PBEsol ΔSCF on r²SCAN+rVV10 geometries predicts that a surface O atom (bonded to H and 2 La, and to Hf of the adsorbate; level with the adsorbate-free surface's top heavy atom) beside the adsorbed product of the step O-Hf(NMe2)3* + H2O → O-Hf(NMe2)2(OH)* + HNMe2 (earlier: Hf(NMe2)4 binds at O-H and loses NMe2 as HNMe2) on hydroxylated hexagonal La2O3(0001) with a surface OH concentration of 10.0 × 10¹⁴ cm⁻² (coverage 0.83 per nm²) (remark: its lab check passed, but had no case like this; one of several forms of this termination; the surface is metastable, as it has a lower form; the substrate's O line converged slowly; the product may have lower forms; a little less sure, as it converged slowly) has a core-level O 1s binding-energy shift (relative to the substrate's own line) of 2.46 eV.
LAK ΔSCF on r²SCAN geometries predicts that an O atom (neighbours Zn at 1.90 Å (which has 4 O), Zn at 1.95 Å (4 O), Zn at 2.01 Å (4 O), In at 2.16 Å (5 O)) in a-In-Zn-O (cation ratio In:Zn = 1:3) (defect-free, quenched sample 7) (remark: not checked against measurements; a learned potential made the glass) has a core-level O 1s binding-energy shift (relative to its element's mean in the defect-free film) of 0.23 eV.
r²SCAN ΔSCF gives an O atom (neighbours Ga at 1.87 Å (which has 4 O), Ga at 1.88 Å (4 O), Ga at 1.91 Å (4 O); 2.2 Å from the defect) at an O vacancy holding one H (charge +1; as H on metal; the missing O was bonded to 3 Ga; nearest metals Ga at 2.0 Å, Ga at 2.0 Å, Ga at 2.2 Å, Ga at 3.1 Å and Ga at 3.3 Å) in Ga2O3 in the amorphous state (remark: not checked against measurements; a learned potential made the glass; without the cell's charged background, about 0.2 eV higher per unit of positive charge) a core-level O 1s binding-energy shift (relative to its element's mean in the defect-free film) of 0.85 eV.
r²SCAN ΔSCF predicts that an O atom (neighbours Ga at 1.84 Å (which has 4 O), Ga at 1.85 Å (4 O), Ga at 2.10 Å (4 O); 2.41 Å from the defect) at interstitial H (charge -1; as H on metal; nearest metals Ga at 1.6 Å, Zn at 1.8 Å, Ga at 2.9 Å, Ga at 3.2 Å and Zn at 3.2 Å) in amorphous Ga-Zn oxide (Ga:Zn = 2:1) (remark: not checked against measurements; a learned potential made the glass; usually not the lowest form at this charge; without the cell's charged background, about 0.2 eV higher per unit of positive charge) has a core-level O 1s binding-energy shift (relative to its element's mean in the defect-free film) of -0.26 eV.
PBEsol ΔSCF on HSE06 geometries predicts that an O atom (bonded to 1 Ga at 1.97 Å and 2 Hf at 2.09 to 2.16 Å; 2.5 Å from the defect's centre; 0.6 Å into the amorphous HfO2 from the interface) at an O vacancy (charge 0; 0.5 Å into the amorphous In3GaZn2O8 from the interface) in a stack of a-HfO2/a-In3GaZn2O8 stack (remark: atoms' shifts narrowly missed their lab check; one small model of the interface) has a core-level O 1s binding-energy shift (relative to the mean line inside the amorphous HfO2 without the defect) of -0.01 eV, an initial-state part of the O 1s shift (relative to the mean line inside the amorphous HfO2 without the defect) of 0.21 eV and a final-state (screening) part of the O 1s shift (relative to the mean line inside the amorphous HfO2 without the defect) of -0.22 eV.
PBEsol ΔSCF on HSE06 geometries gives an O atom (bonded to 4 Hf at 2.07 to 2.35 Å; 2.6 Å from the defect's centre; 2.4 Å into the monoclinic HfO2 from the interface) at an O vacancy (charge +2; 3.5 Å into the monoclinic HfO2 from the interface) in a stack of interface model of monoclinic HfO2(001) on a-SiO2 (remark: atoms' shifts narrowly missed their lab check; one small model of the interface; atoms move off their sites; the defect has rebonded away from its first site) a core-level O 1s binding-energy shift (relative to the mean line inside the monoclinic HfO2 without the defect) of 1.11 eV, an initial-state part of the O 1s shift (relative to the mean line inside the monoclinic HfO2 without the defect) of 1.05 eV and a final-state (screening) part of the O 1s shift (relative to the mean line inside the monoclinic HfO2 without the defect) of 0.06 eV.
PBEsol ΔSCF on r²SCAN+rVV10 geometries predicts that an O atom (in C4H10AlO4; bonded to O and Al) of the adsorbed product of the step O-AlMe(OiPr)* + O3 → O-Al(OiPr)(OOOMe)* (earlier: AlMe2(OiPr) monomer binds at O-H and loses Me as CH4) on hydroxylated α-Al2O3(0001), with 15.3 bridging OH per nm² (coverage 0.73 per nm²) (remark: not checked against measurements; the product may have lower forms) has a core-level O 1s binding-energy shift (relative to O bonded to O in gaseous O3) of -5.44 eV.
HSE06 ΔSCF on r²SCAN geometries predicts that an O atom (neighbours In at 2.11 Å (which has 5 O), In at 2.14 Å (6 O), In at 2.18 Å (5 O); 3.76 Å from the defect) at an O vacancy with one H 2.5 Å away (charge -1; as H on metal; the missing O was bonded to 3 In; the metals nearest to the vacant site are In at 1.7 Å, In at 2.0 Å, In at 2.5 Å, In at 3.3 Å and In at 4.0 Å) in In2O3 in the amorphous state (remark: not checked against measurements; a learned potential made the glass; it may ionize in a larger cell; metals trap two of the electrons, and in HSE06 such forms are almost never as stable as charge +1; without the cell's charged background, about 0.2 eV higher per unit of positive charge) has a core-level O 1s binding-energy shift (relative to its element's mean in the defect-free film) of -0.54 eV.
LAK ΔSCF on r²SCAN geometries predicts that an O atom (of a hydroxyl; neighbours Zn at 2.00 Å (which has 5 O), In at 2.15 Å (5 O); H at 0.987 Å; 0.99 Å from the defect) at an O vacancy holding two H (charge +2; as one H on metal and a hydroxyl; the missing O was bonded to 2 In and 1 Zn; nearest metals Zn at 1.9 Å, In at 2.0 Å, In at 2.0 Å, In at 3.2 Å and Zn at 3.9 Å) in a-In-Zn-O (cation ratio In:Zn = 1:2) (remark: a learned potential made the glass; without the cell's charged background, about 0.2 eV higher per unit of positive charge) has a core-level O 1s binding-energy shift (relative to its element's mean in the defect-free film) of 1.00 eV.
r²SCAN ΔSCF gives an O atom (neighbours Zn at 1.98 Å (which has 4 O), In at 2.15 Å (5 O), In at 2.21 Å (6 O), In at 2.22 Å (5 O)) in a-In-Zn-O (cation ratio In:Zn = 2:1) (defect-free, quenched sample 8) (remark: not checked against measurements; a learned potential made the glass) a core-level O 1s binding-energy shift (relative to its element's mean in the defect-free film) of 0.02 eV.
PBEsol ΔSCF on r²SCAN+rVV10 geometries predicts that an O atom (bonded to C, and to Hf of the surface) of intact adsorbed HCOOH on hydroxylated monoclinic HfO2(001), with 7.6 bridging OH per nm² (coverage 0.95 per nm²) (remark: not checked against measurements; at best metastable, as a reacted form is lower) has a core-level O 1s binding-energy shift (relative to O bonded to C in gaseous HCOOH) of -0.76 eV.
LAK ΔSCF on r²SCAN geometries predicts that an O atom (neighbours In at 2.06 Å (which has 5 O), In at 2.15 Å (6 O), In at 2.20 Å (6 O), In at 2.36 Å (6 O)) in a-In-Ga-O (cation ratio In:Ga = 2:1) (defect-free, quenched sample 3) (remark: not checked against measurements; a learned potential made the glass) has a core-level O 1s binding-energy shift (relative to its element's mean in the defect-free film) of 0.27 eV.
PBEsol ΔSCF on HSE06 geometries gives an O atom (bonded to 2 Si at 1.59 to 1.66 Å with an angle of 150°; 2.5 Å from the defect's centre; 1.0 Å into the amorphous SiO2 from the Si0.75Ge0.25/SiO2 interface at the channel's upper face) at an O vacancy with added F (charge -1; 0.6 Å into the amorphous SiO2 from the Si0.75Ge0.25/SiO2 interface at the channel's upper face) in a stack of HfO2/SiO2 on Si0.75Ge0.25(001) strained to Si (remark: atoms' shifts narrowly missed their lab check; one small model of the interface; the alloy is an ordered stand-in) a core-level O 1s binding-energy shift (relative to the mean line inside the amorphous SiO2 on the channel's upper face without the defect) of -0.91 eV, an initial-state part of the O 1s shift (relative to the mean line inside the amorphous SiO2 on the channel's upper face without the defect) of -0.33 eV and a final-state (screening) part of the O 1s shift (relative to the mean line inside the amorphous SiO2 on the channel's upper face without the defect) of -0.58 eV.
HSE06 ΔSCF on r²SCAN geometries gives N on O's site next to Nb on Zr's site in monoclinic ZrO2 in P21/c (charge 0, on the O site with 4 Zr at 2.15 to 2.27 Å, atom: O with 1 Nb at 1.97 Å and 2 Zr at 2.14 to 2.21 Å, 2.0 Å from the defect) (remark: such values missed their lab check) a core-level O 1s binding-energy shift (relative to the same site in the perfect crystal) of 0.22 eV and a core-level O 1s binding-energy shift (relative to the mean over O's sites in the perfect crystal) of -0.03 eV.
HSE06 ΔSCF on r²SCAN geometries gives an O atom (neighbours Ga at 1.82 Å (which has 4 O), Ga at 1.88 Å (4 O), In at 2.11 Å (5 O)) in amorphous In-Ga-Zn-O (In:Ga:Zn = 1:3:2) (defect-free, quenched sample 6) (remark: not checked against measurements; a learned potential made the glass) a core-level O 1s binding-energy shift (relative to its element's mean in the defect-free film) of 0.19 eV.
PBEsol ΔSCF on HSE06 geometries gives an O atom (bonded to 2 Si at 1.64 to 1.66 Å with an angle of 161°; 2.6 Å from the defect's centre; 2.9 Å into the amorphous SiO2 from the interface) at an O vacancy (charge 0; 2.2 Å into the amorphous SiO2 from the interface) in a stack of SiO2/Si0.5Ge0.5(001) strained to Si (remark: atoms' shifts narrowly missed their lab check; one small model of the interface; the alloy is an ordered stand-in) a core-level O 1s binding-energy shift (relative to the mean line inside the amorphous SiO2 without the defect) of -0.24 eV, an initial-state part of the O 1s shift (relative to the mean line inside the amorphous SiO2 without the defect) of 0.23 eV and a final-state (screening) part of the O 1s shift (relative to the mean line inside the amorphous SiO2 without the defect) of -0.47 eV.